First-principles data

- bare Ta(110) surface, surface Ta atom (bonded to H and 10 Ta; level with the adsorbate-free surface's top heavy atom; one of 2 alike) beside reacted MgCp2 (split into C10H8Mg (on Ta) and 2 × H (on Ta)), at a coverage of 0.81/nm²: r2SCAN ΔSCF on r2SCAN+rVV10 geometries (remark: its lab check passed, but had no case like this; other products may be lower) BE(Ta 4f7/2) relative to the Fermi edge with single-line experimental calibration 21.95 eV, Ta 4f7/2 BE shift from the substrate signal 0.38 eV, initial-state contribution to the Ta 4f7/2 core-level shift relative to the substrate peak 0.46 eV, final-state contribution to the Ta 4f7/2 core-level shift relative to the substrate peak -0.08 eV
- bare θ-TaN(0001), ending in Ta, surface Ta atom (bonded to H and 3 N, and to C and Si of the adsorbate; 0.1 Å above the adsorbate-free surface's top heavy atom) beside reacted SiMe2(NMe2)2 (split into C4H12NSi (on Ta) and C2H6N (on Ta)), at a coverage of 1.12/nm²: PBEsol ΔSCF on r2SCAN+rVV10 geometries (remark: its lab check passed, but had no case like this; the surface is metastable, as it has a lower form; its calibration, in a metal, may not carry over; other products may be lower) BE(Ta 4f7/2) relative to the Fermi edge with single-line experimental calibration 22.67 eV